{"compound": "clean (0001) face of Al₂O₃ in the alpha phase", "system": "Cl atom (bonded to Al of the surface; Cl-surface Al 2.13 Å) of reacted SiH2Cl2 (split into SiH2 (on O) and 2 × Cl (on Al)), adsorption density 0.73 nm⁻²", "method": "HSE06 ΔSCF on r2SCAN+rVV10 geometries", "remark": "its lab check passed, but had no case like this; other products may be lower", "Cl 2p3/2 core ionization energy (relative to the vacuum level of the surface with no adsorbate, calibrated using one experimental peak) [eV]": 202.80}
{"compound": "bare Cu(100)", "system": "Cl atom (bonded to 4 Cu of the surface) of reacted MoO2Cl2 (split into ClMoO2 (on Cu) and Cl (on Cu)), coverage 0.99 per nm²", "method": "RPBE ΔSCF on r2SCAN+rVV10 geometries", "remark": "its lab check passed, but had no case like this; other products may be lower", "Cl 2p3/2 binding energy (referenced to the Fermi level, calibrated to one measured line) [eV]": 198.76}
{"compound": "bare (0001)-oriented ruthenium surface", "system": "Cl atom (bonded to 3 Ru of the surface) of reacted SiMe3Cl (split into C3H9Si (on Ru) and Cl (on Ru)), adsorption density 0.99 nm⁻²", "method": "r2SCAN ΔSCF on r2SCAN+rVV10 geometries", "remark": "its lab check passed, but had no case like this; other products may be lower", "Cl 2p3/2 binding energy (referenced to the Fermi level, calibrated to one measured line) [eV]": 198.92}
{"compound": "bare (110)-oriented molybdenum surface", "system": "Cl atom (bonded to 3 Mo of the surface) of the adsorbed product of the step SiH2Cl2 → SiH2Cl* + Cl*, adsorption density 0.89 nm⁻²", "method": "PBEsol ΔSCF on r2SCAN+rVV10 geometries", "remark": "its lab check passed, but had no case like this; the product may have lower forms", "Cl 2p3/2 binding energy (referenced to the Fermi level, calibrated to one measured line) [eV]": 199.45}